First-principles data

According to PBEsol ΔSCF on r²SCAN+rVV10 geometries, a surface Mo atom (bonded to 2 O and 10 Mo, and to Si of the adsorbate; 1.1 Å below the adsorbate-free surface's top heavy atom) beside intact adsorbed Si2H6 on half-monolayer (2×1) phase of O in triply coordinated sites on Mo(110) (at a coverage of 0.89/nm²) (remark: its lab check passed, but had no case like this; partly dissociated, with a bond stretched by over 18%) has a BE(Mo 3d5/2) relative to the Fermi edge with single-line experimental calibration of 228.19 eV and a XPS chemical shift of Mo 3d5/2 from the substrate component of 0.29 eV.